Relaxed structures from a DFT study of SiH2I2 adsorbed on Si-terminated tetragonal MoSi2(112) precovered with 5.6 I per nm²

They can include metastable forms and reference structures, such as a clean host or a free molecule. Learned potentials proposed many of the starting structures, and made any amorphous part.

A slab (H2I9Mo24Si61), relaxed in rev-vdW-DF2 with the first 48 atoms held:
96
Lattice="12.8556 0 0 -3.222 9.6417 0 0 0 27.5" pbc="T T F"
Si 3.178 3.18 6
Si 9.606 3.18 6
Si -0.039 6.394 6
Si 6.389 6.394 6
Si 3.172 9.608 6
Si 9.6 9.608 6
Si 5.609 2.397 6.673
Si 12.036 2.397 6.673
Si 2.392 5.611 6.673
Si 8.82 5.611 6.673
Si -0.825 8.825 6.673
Si 5.603 8.825 6.673
Mo 1.581 1.583 7.321
Mo 8.009 1.583 7.321
Mo 4.793 4.797 7.321
Mo 11.22 4.797 7.321
Mo 1.576 8.011 7.321
Mo 8.004 8.011 7.321
Si 3.982 0.769 7.968
Si 10.41 0.769 7.968
Si 0.765 3.983 7.968
Si 7.193 3.983 7.968
Si 3.977 7.197 7.968
Si 10.404 7.197 7.968
Si 3.196 3.199 8.641
Si 9.624 3.199 8.641
Si -0.02 6.413 8.641
Si 6.407 6.413 8.641
Si 3.191 9.627 8.641
Si 9.619 9.627 8.641
Mo 5.597 2.385 9.289
Mo 12.024 2.385 9.289
Mo 2.38 5.599 9.289
Mo 8.808 5.599 9.289
Mo -0.836 8.813 9.289
Mo 5.591 8.813 9.289
Si 1.57 1.571 9.937
Si 7.997 1.571 9.937
Si 4.781 4.785 9.937
Si 11.209 4.785 9.937
Si 1.564 7.999 9.937
Si 7.992 7.999 9.937
Si 4 0.787 10.609
Si 10.428 0.787 10.609
Si 0.784 4.001 10.609
Si 7.212 4.001 10.609
Si 3.995 7.215 10.609
Si 10.423 7.215 10.609
Mo 3.188 3.191 11.234
Mo 9.625 3.201 11.24
Mo -0.022 6.405 11.241
Mo 6.389 6.413 11.262
Mo 3.192 9.607 11.256
Mo 9.629 9.625 11.261
Si 5.576 2.407 11.886
Si 12.045 2.393 11.867
Si 8.844 5.617 11.857
Si 2.333 5.66 11.858
Si -0.809 8.827 11.879
Si 5.598 8.826 11.868
Si 1.616 1.602 12.643
Si 4.902 4.75 12.632
Si 8.023 1.577 12.743
Si 11.218 4.784 12.748
Si 1.56 7.99 12.777
Si 8.026 8.007 12.784
Mo 10.441 0.8 13.108
Mo 7.257 4.012 13.124
Mo 10.442 7.218 13.121
Mo 4.026 0.79 13.17
Mo 0.778 3.981 13.153
Mo 4.035 7.253 13.241
Si 9.608 3.16 13.834
Si 6.446 6.35 13.849
Si 3.212 9.579 13.816
Si -0.04 6.296 13.875
Si 9.634 9.611 13.856
Si 2.974 4.933 14.037
Si 5.938 2.246 14.454
Si 12.005 2.456 14.478
Si 2.881 2.634 14.503
Si 8.932 5.634 14.467
Si -0.617 8.665 14.472
Si 5.91 8.762 14.456
I 3.318 6.536 15.989
I 6.383 2.417 16.901
I 11.523 2.669 16.93
I 8.856 5.794 16.95
I 6.015 8.903 16.941
I 2.471 2.598 16.969
I -0.546 8.263 16.959
H 2.733 9.045 17.827
Si 2.418 8.961 19.273
H 4.385 0.019 19.647
I 2.195 6.574 19.842
I 7.486 0.371 20.515

A slab (H2I9Mo24Si61), relaxed in rev-vdW-DF2 with the first 48 atoms held:
96
Lattice="12.8556 0 0 -3.222 9.6417 0 0 0 27.5" pbc="T T F"
Si 3.178 3.18 6
Si 9.606 3.18 6
Si -0.039 6.394 6
Si 6.389 6.394 6
Si 3.172 9.608 6
Si 9.6 9.608 6
Si 5.609 2.397 6.673
Si 12.036 2.397 6.673
Si 2.392 5.611 6.673
Si 8.82 5.611 6.673
Si -0.825 8.825 6.673
Si 5.603 8.825 6.673
Mo 1.581 1.583 7.321
Mo 8.009 1.583 7.321
Mo 4.793 4.797 7.321
Mo 11.22 4.797 7.321
Mo 1.576 8.011 7.321
Mo 8.004 8.011 7.321
Si 3.982 0.769 7.968
Si 10.41 0.769 7.968
Si 0.765 3.983 7.968
Si 7.193 3.983 7.968
Si 3.977 7.197 7.968
Si 10.404 7.197 7.968
Si 3.196 3.199 8.641
Si 9.624 3.199 8.641
Si -0.02 6.413 8.641
Si 6.407 6.413 8.641
Si 3.191 9.627 8.641
Si 9.619 9.627 8.641
Mo 5.597 2.385 9.289
Mo 12.024 2.385 9.289
Mo 2.38 5.599 9.289
Mo 8.808 5.599 9.289
Mo -0.836 8.813 9.289
Mo 5.591 8.813 9.289
Si 1.57 1.571 9.937
Si 7.997 1.571 9.937
Si 4.781 4.785 9.937
Si 11.209 4.785 9.937
Si 1.564 7.999 9.937
Si 7.992 7.999 9.937
Si 4 0.787 10.609
Si 10.428 0.787 10.609
Si 0.784 4.001 10.609
Si 7.212 4.001 10.609
Si 3.995 7.215 10.609
Si 10.423 7.215 10.609
Mo 9.625 3.178 11.249
Mo -0.019 6.415 11.24
Mo 6.4 6.406 11.233
Mo 3.19 9.621 11.245
Mo 3.206 3.197 11.259
Mo 9.6 9.626 11.263
Si 5.623 2.402 11.878
Si 12.031 2.398 11.868
Si 2.4 5.606 11.866
Si 8.789 5.62 11.892
Si -0.803 8.829 11.859
Si 5.547 8.87 11.856
Si 8.109 7.964 12.637
Si 4.829 4.818 12.653
Si 11.235 4.789 12.738
Si 1.575 7.997 12.748
Si 1.603 1.576 12.78
Si 7.995 1.565 12.765
Mo 4.018 0.79 13.122
Mo 0.798 4.011 13.108
Mo -2.387 7.223 13.129
Mo 10.467 0.829 13.24
Mo 7.241 4.005 13.163
Mo 3.989 7.196 13.154
Si 9.645 3.15 13.804
Si -0.029 6.364 13.833
Si 3.212 3.177 13.852
Si 3.171 9.513 13.876
Si 9.66 9.554 13.852
Si 6.171 8.181 14.05
Si 5.815 2.243 14.468
Si -0.484 2.308 14.459
Si 9.183 5.444 14.477
Si 2.385 5.64 14.476
Si 6.127 5.878 14.485
Si -0.677 8.812 14.468
I 9.711 0.17 15.988
I -0.327 2.36 16.95
I 9.586 5.355 16.937
I 1.926 5.731 16.938
I 5.923 2.011 16.966
I 5.723 5.904 16.953
I -0.701 8.905 16.958
H 3.79 8.427 17.802
Si 3.709 8.757 19.247
H 2.437 9.424 19.625
I 8.793 0.634 19.797
I 3.892 6.675 20.542

A slab (H2I9Mo24Si61), relaxed in rev-vdW-DF2 with the first 48 atoms held:
96
Lattice="12.8556 0 0 -3.222 9.6417 0 0 0 27.5" pbc="T T F"
Si 3.178 3.18 6
Si 9.606 3.18 6
Si -0.039 6.394 6
Si 6.389 6.394 6
Si 3.172 9.608 6
Si 9.6 9.608 6
Si 5.609 2.397 6.673
Si 12.036 2.397 6.673
Si 2.392 5.611 6.673
Si 8.82 5.611 6.673
Si -0.825 8.825 6.673
Si 5.603 8.825 6.673
Mo 1.581 1.583 7.321
Mo 8.009 1.583 7.321
Mo 4.793 4.797 7.321
Mo 11.22 4.797 7.321
Mo 1.576 8.011 7.321
Mo 8.004 8.011 7.321
Si 3.982 0.769 7.968
Si 10.41 0.769 7.968
Si 0.765 3.983 7.968
Si 7.193 3.983 7.968
Si 3.977 7.197 7.968
Si 10.404 7.197 7.968
Si 3.196 3.199 8.641
Si 9.624 3.199 8.641
Si -0.02 6.413 8.641
Si 6.407 6.413 8.641
Si 3.191 9.627 8.641
Si 9.619 9.627 8.641
Mo 5.597 2.385 9.289
Mo 12.024 2.385 9.289
Mo 2.38 5.599 9.289
Mo 8.808 5.599 9.289
Mo -0.836 8.813 9.289
Mo 5.591 8.813 9.289
Si 1.57 1.571 9.937
Si 7.997 1.571 9.937
Si 4.781 4.785 9.937
Si 11.209 4.785 9.937
Si 1.564 7.999 9.937
Si 7.992 7.999 9.937
Si 4 0.787 10.609
Si 10.428 0.787 10.609
Si 0.784 4.001 10.609
Si 7.212 4.001 10.609
Si 3.995 7.215 10.609
Si 10.423 7.215 10.609
Mo 3.197 9.624 11.242
Mo 3.201 3.197 11.251
Mo 9.607 3.211 11.295
Mo -0.04 6.409 11.269
Mo 6.41 6.386 11.254
Mo 9.63 9.605 11.26
Si 8.772 5.663 11.836
Si 5.6 2.409 11.865
Si 12.046 2.4 11.871
Si 2.409 5.607 11.86
Si -0.824 8.828 11.86
Si 5.629 8.815 11.853
Si 1.613 1.575 12.749
Si 7.993 1.564 12.657
Si -1.543 4.76 12.669
Si 4.785 4.777 12.718
Si 1.588 7.999 12.716
Si 8.022 7.99 12.806
Mo 4.032 0.784 13.107
Mo 10.454 0.776 13.121
Mo 0.82 4.004 13.135
Mo 4.002 7.22 13.106
Mo 7.213 3.97 13.273
Mo -2.378 7.266 13.254
Si 6.319 6.531 13.836
Si 3.215 9.518 13.825
Si 9.634 9.603 13.829
Si 3.223 3.138 13.857
Si 0.054 6.348 13.859
Si 9.58 2.899 13.957
Si 9.356 5.16 14.134
Si -0.471 8.745 14.45
Si 5.815 2.124 14.465
Si -0.512 2.264 14.481
Si 2.573 5.55 14.466
Si 5.679 8.877 14.467
I 6.492 5.043 15.923
I 9.967 6.613 16.102
I -0.458 9.027 16.949
I 5.941 1.716 16.972
I -0.584 2.344 16.982
I 2.492 5.623 16.972
I 5.91 8.849 16.953
H 9.081 3.333 17.545
Si 8.763 3.654 18.962
H 7.416 4.261 19.12
I 10.415 5.297 19.765
I 8.857 1.609 20.309

A slab (H2I9Mo24Si61), relaxed in rev-vdW-DF2 with the first 48 atoms held:
96
Lattice="12.8556 0 0 -3.222 9.6417 0 0 0 27.5" pbc="T T F"
Si 3.178 3.18 6
Si 9.606 3.18 6
Si -0.039 6.394 6
Si 6.389 6.394 6
Si 3.172 9.608 6
Si 9.6 9.608 6
Si 5.609 2.397 6.673
Si 12.036 2.397 6.673
Si 2.392 5.611 6.673
Si 8.82 5.611 6.673
Si -0.825 8.825 6.673
Si 5.603 8.825 6.673
Mo 1.581 1.583 7.321
Mo 8.009 1.583 7.321
Mo 4.793 4.797 7.321
Mo 11.22 4.797 7.321
Mo 1.576 8.011 7.321
Mo 8.004 8.011 7.321
Si 3.982 0.769 7.968
Si 10.41 0.769 7.968
Si 0.765 3.983 7.968
Si 7.193 3.983 7.968
Si 3.977 7.197 7.968
Si 10.404 7.197 7.968
Si 3.196 3.199 8.641
Si 9.624 3.199 8.641
Si -0.02 6.413 8.641
Si 6.407 6.413 8.641
Si 3.191 9.627 8.641
Si 9.619 9.627 8.641
Mo 5.597 2.385 9.289
Mo 12.024 2.385 9.289
Mo 2.38 5.599 9.289
Mo 8.808 5.599 9.289
Mo -0.836 8.813 9.289
Mo 5.591 8.813 9.289
Si 1.57 1.571 9.937
Si 7.997 1.571 9.937
Si 4.781 4.785 9.937
Si 11.209 4.785 9.937
Si 1.564 7.999 9.937
Si 7.992 7.999 9.937
Si 4 0.787 10.609
Si 10.428 0.787 10.609
Si 0.784 4.001 10.609
Si 7.212 4.001 10.609
Si 3.995 7.215 10.609
Si 10.423 7.215 10.609
Mo 3.195 3.192 11.24
Mo 3.183 9.62 11.232
Mo 9.618 9.629 11.238
Mo 9.605 3.2 11.264
Mo -0.01 6.412 11.263
Mo 6.41 6.391 11.254
Si -0.794 2.402 11.859
Si 5.551 2.444 11.859
Si 2.406 5.614 11.881
Si 8.815 5.612 11.867
Si -0.816 8.82 11.865
Si 5.571 8.835 11.89
Si 8.117 1.536 12.632
Si 1.611 8.03 12.646
Si 1.575 1.569 12.749
Si 8.018 8.005 12.738
Si 4.777 4.774 12.774
Si 11.243 4.794 12.783
Mo 10.473 0.797 13.128
Mo 0.805 4.004 13.124
Mo 10.435 7.229 13.109
Mo 3.994 0.768 13.15
Mo 7.252 4.04 13.247
Mo 4.024 7.217 13.162
Si 9.661 3.139 13.85
Si 6.426 6.369 13.811
Si 9.597 9.589 13.834
Si 3.176 3.076 13.872
Si -0.005 6.396 13.862
Si 6.189 1.718 14.042
Si -0.72 2.432 14.467
Si 2.639 5.433 14.476
Si 9.119 5.559 14.454
Si 5.942 8.672 14.471
Si -0.873 8.899 14.472
Si 2.879 9.057 14.495
I 6.546 3.318 15.998
I -0.783 2.612 16.948
I 9.228 5.694 16.946
I 6.293 8.692 16.937
I 2.386 8.998 16.939
I -1.399 9.185 16.916
I 2.863 5.058 16.955
H -0.006 6.207 18.033
Si -0.339 6.224 19.479
H -1.802 6.3 19.733
I 0.509 4.153 20.497
I 0.708 8.187 20.526

A slab (H2I9Mo24Si61), relaxed in rev-vdW-DF2 with the first 48 atoms held:
96
Lattice="12.8556 0 0 -3.222 9.6417 0 0 0 27.5" pbc="T T F"
Si 3.178 3.18 6
Si 9.606 3.18 6
Si -0.039 6.394 6
Si 6.389 6.394 6
Si 3.172 9.608 6
Si 9.6 9.608 6
Si 5.609 2.397 6.672
Si 12.036 2.397 6.672
Si 2.392 5.611 6.672
Si 8.82 5.611 6.672
Si -0.825 8.824 6.672
Si 5.603 8.824 6.672
Mo 1.581 1.583 7.32
Mo 8.009 1.583 7.32
Mo 4.793 4.797 7.32
Mo 11.22 4.797 7.32
Mo 1.576 8.01 7.32
Mo 8.004 8.01 7.32
Si 3.982 0.769 7.968
Si 10.41 0.769 7.968
Si 0.765 3.983 7.968
Si 7.193 3.983 7.968
Si 3.977 7.197 7.968
Si 10.404 7.197 7.968
Si 3.196 3.199 8.641
Si 9.624 3.199 8.641
Si -0.02 6.413 8.641
Si 6.407 6.413 8.641
Si 3.191 9.627 8.641
Si 9.619 9.627 8.641
Mo 5.597 2.385 9.289
Mo 12.024 2.385 9.289
Mo 2.38 5.599 9.289
Mo 8.808 5.599 9.289
Mo -0.836 8.813 9.289
Mo 5.591 8.813 9.289
Si 1.57 1.571 9.937
Si 7.997 1.571 9.937
Si 4.781 4.785 9.937
Si 11.209 4.785 9.937
Si 1.564 7.999 9.937
Si 7.992 7.999 9.937
Si 4 0.787 10.609
Si 10.428 0.787 10.609
Si 0.784 4.001 10.609
Si 7.212 4.001 10.609
Si 3.995 7.215 10.609
Si 10.423 7.215 10.609
Mo 3.186 9.619 11.243
Mo 9.617 9.63 11.25
Mo 3.198 3.199 11.262
Mo 9.627 3.204 11.254
Mo -0.014 6.404 11.293
Mo 6.401 6.403 11.255
Si 5.615 2.394 11.874
Si 12.04 2.413 11.869
Si 8.825 5.608 11.864
Si -0.817 8.843 11.865
Si 5.602 8.837 11.857
Si 2.383 5.601 11.984
Si 4.856 4.769 12.589
Si 1.569 1.592 12.698
Si 8.007 1.561 12.749
Si 1.626 8.041 12.721
Si 7.979 8.004 12.731
Si 11.207 4.798 12.764
Mo 4.015 0.821 13.139
Mo 10.434 0.792 13.119
Mo 7.239 3.998 13.14
Mo 4.059 7.226 13.145
Mo 10.384 7.242 13.112
Mo 0.77 3.943 13.179
Si 9.61 3.147 13.841
Si -0.186 6.707 13.803
Si 9.563 9.587 13.829
Si 3.175 3.146 13.862
Si 6.422 6.34 13.852
Si 3.216 9.529 13.851
Si 5.918 2.206 14.483
Si -0.772 2.327 14.479
Si 8.922 5.617 14.475
Si 5.846 8.74 14.459
Si -0.953 9.102 14.487
Si 3.564 5.386 14.719
I 0.678 5.347 15.744
I 6.243 1.768 16.948
I 6.043 8.687 16.933
I 12.011 2.184 16.99
I 9.025 5.532 16.967
I -0.931 9.001 16.987
I 4.306 5.081 17.083
H 2.514 7.906 17.679
Si 2.142 7.977 19.116
H 1.404 9.217 19.465
I 0.702 6.048 19.653
I 4.187 7.916 20.477
